Computed values

At the RPBE//rev-vdW-DF2 level, the reaction Co(CO)3(NO)* → Co(CO)2(NO)* + CO* on Si-terminated CoSi2(111) (remark: the saddle is mainly another motion than the bond's breaking; a reactant or product has no intact minimum; the reactant is unbound in this method, so this means little) shows an activation barrier relative to the adsorbed reactant of 0.92 eV.